DFT results

Q: What does DFT (PBEsol) give for LaAgZn2Al (space group #44)?
A: The wavenumber of the lowest-lying optical phonon at the Brillouin zone centre (negative if imaginary) is 67.82 cm^-1.

Task: estimate the DFT (r2SCAN) result for PdAgO2 (space group #47) (ε_biax = -1% in the (001) plane).
Answer: electronic density of states near the Fermi level (within about 0.2 eV) 0.418 states/eV per atom, ⟨v_F⟩ 3.327 10⁵ m/s, ΔE vs. the undeformed cell 1.359 meV atom⁻¹ and average in-plane stress (tensile positive) -1.536 GPa